| Crystal | Case | Functional | Remark | Saddle-point energy relative to the isolated reactants [eV] | Activation energy from the adsorbed state [eV] | E_TS(inhibited) − E_TS(uninhibited), each at its best site [eV] | Energy of the adsorbed products relative to the separated reactants [eV] | ΔE_r for non-interacting reactants going to non-interacting products [eV] |
|---|---|---|---|---|---|---|---|---|
| hydroxylated m-ZrO2(-111) with 4.5 bridging OH/nm² | reaction O-H* + Zr(NMe2)4 → O-Zr(NMe2)3* + HNMe2 (Zr(NMe2)4 = tetrakis(dimethylamido)zirconium) at a full inhibitor layer of aniline (bound by aniline + OH* → C6H6N* + H2O; 2.3 per nm²), less one molecule per cell,, lateral cell area: 1.33 nm² | optB88-vdW//r²SCAN+rVV10 | not checked against measurements; other bonds change too | -2.12 | -0.04 | 0.22 | -2.32 | -2.31 |